Crystal	Method	Remark	log10(kf/s⁻¹) at 200 °C	log10(kf/s⁻¹) at 300 °C	log10(kf/s⁻¹) at 400 °C
elementary step RuO(C6H6)* + * → RuO* + C6H6* on Ru(10-15)	harmonic transition-state theory on rev-vdW-DF2	this method missed its lab check on barriers; a bond is so stretched that an adsorbate may be little more than its pieces	9.7	10.3	10.8